{"formula": "a-SiCN:H with 39 at.% H (modeled as Si₃₆N₂₂C₂₈H₅₄)", "case": "reaction Si-CH3 + HF → Si-F + CH4 of one molecule with one Si-CH3 bond, one bond selected for low ETS, r = 1.86 Å, θ(Si–C–X) = 110°/111°/112°, nearest neighbors of attacked Si: 2 N and 2 C, of leaving C: 3 H and 1 Si", "xc": "PBE0-D3(BJ) on r2SCAN+rVV10 geometries", "remark": "the glass is a bond-switching model", "calculated gap of the cell at Γ (before the molecule comes) [eV]": 5.39, "calculated gap of the cell at Γ (with the molecule beside it, before it reacts) [eV]": 5.43, "calculated gap of the cell at Γ (at the transition state) [eV]": 5.41, "calculated gap of the cell at Γ (in the product) [eV]": 5.48}
{"formula": "Si₂N₂O in non-crystalline form", "case": "reaction Si-O + HF → Si-F + H-O of one molecule with one Si-O bond, one typical bond, r = 1.61 Å, θ(Si–O–Si) = 122°, nearest neighbors of attacked Si: 3 O and 1 N, of leaving O: 2 Si", "xc": "PBE0-D3(BJ) on r2SCAN+rVV10 geometries", "remark": "a learned potential made the glass", "calculated gap of the cell at Γ (before the molecule comes) [eV]": 5.91, "calculated gap of the cell at Γ (with the molecule beside it, before it reacts) [eV]": 5.96}
{"formula": "hydrogenated amorphous silicon nitride (SiN:H) with 20% H (modelled as Si44N62H26)", "case": "reaction Si-N + H2 → Si-H + H-N of one molecule with one Si-N bond, at one 1.75 Å bond picked for a low transition state, with the attacked Si bonded to 4 N, and the leaving N to 3 Si at angles of 116° and 133° to the bond", "xc": "PBE0-D3(BJ) on r2SCAN+rVV10 geometries", "remark": "the glass is a bond-switching model; the attacked bond doesn't fully break", "calculated gap of the cell at Γ (at the transition state) [eV]": 5.90, "calculated gap of the cell at Γ (in the product) [eV]": 5.92}
{"formula": "amorphous SiC:H dielectric whose H atomic fraction is 42% (represented by Si₄₀C₄₄H₆₀)", "case": "reaction Si-Si + HF → Si-F + H-Si of one molecule with one Si-Si bond, one typical site, d(Si–Si) = 2.21 Å, attacked Si coordination 1 H + 2 C + 1 Si, leaving Si coordination 3 C + 1 Si, angles to the bond at the leaving atom 88°, 100°, 115°", "xc": "PBE0-D3(BJ) on r2SCAN+rVV10 geometries", "remark": "the glass is a bond-switching model", "calculated gap of the cell at Γ (before the molecule comes) [eV]": 4.32, "calculated gap of the cell at Γ (with the molecule beside it, before it reacts) [eV]": 4.32}